rev-vdW-DF2 predicts that the reaction SiH2I2* → SiHI2* + H* on Si-terminated PtSi(011) (axes b < a < c) precovered with 4.4 PF3 per nm² (supercell area of 1.58 nm²) (remark: the layer has a lower arrangement that the search missed; the layer rearranges into a lower form than its reference; the search may have missed a lower arrangement of the layer) has a Si-H bond length in the transition state (breaking bond) of 1.71 Å, a magnitude of the TS imaginary frequency with the slab atoms held fixed of 203 1/cm, a net adsorbate charge at the transition state from Bader analysis of -0.15 e and a zero-point energy contribution to the forward activation barrier of -0.10 eV.